First-principles data

Calculations on orthorhombic Y$_2$Pt$_8$Sb (Amm2, no. 38) with DFT-r2SCAN yield a width of hyperbolic range of 0.00 eV and a mean interband ε2 from 800 to 2500 nm of 51.

Calculations on tetragonal SrIn$_5$Ga (P4/mmm, no. 123) with DFT-r2SCAN yield a width of hyperbolic range of 0.00 eV and a mean interband ε2 from 800 to 2500 nm of 53.

Calculations on hexagonal MnNi$_6$Sn (P$\bar{6}$m2, no. 187) with DFT-r2SCAN yield a width of hyperbolic range of 0.00 eV and a mean interband ε2 from 800 to 2500 nm of 42.

With DFT-r2SCAN, we obtain for Ta6MoPt (I4/mmm) a width of hyperbolic range of 0.00 eV and a mean interband ε2 from 800 to 2500 nm of 49.

Calculations on La6Ru2Zn (C2/m) with DFT-r2SCAN yield a width of hyperbolic range of 0.00 eV and a mean interband ε2 from 800 to 2500 nm of 45.

Calculations on Pt2GaSn (P21/m) with DFT-r2SCAN yield a width of hyperbolic range of 0.00 eV and a mean interband ε2 from 800 to 2500 nm of 23.

Calculations on SrYB₁₂ (P4/mmm, #123) with DFT-r2SCAN yield a width of hyperbolic range of 0.13 eV and a mean interband ε2 from 800 to 2500 nm of 5.4.

With DFT-r2SCAN, we obtain for tetragonal LaRhCuGa$_2$ (P4/nmm, no. 129) a width of hyperbolic range of 0.00 eV and a mean interband ε2 from 800 to 2500 nm of 40.

Calculations on orthorhombic LaNiCuIn$_5$ (Imm2, no. 44) with DFT-r2SCAN yield a width of hyperbolic range of 0.00 eV and a mean interband ε2 from 800 to 2500 nm of 40.

With DFT-r2SCAN, we obtain for tetragonal Fe$_2$CoGe (P4/mmm, no. 123) a width of hyperbolic range of 0.00 eV and a mean interband ε2 from 800 to 2500 nm of 29.

With DFT-r2SCAN, we obtain for orthorhombic Ba$_2$Cu$_5$Al$_5$ (Amm2, no. 38) a width of hyperbolic range of 0.00 eV and a mean interband ε2 from 800 to 2500 nm of 37.

With r2SCAN+rVV10, we obtain for monoclinic Sr$_2$LaYSe$_4$ (P2/m, no. 10) a width of hyperbolic range of 0.00 eV and a mean interband ε2 from 800 to 2500 nm of 3.3.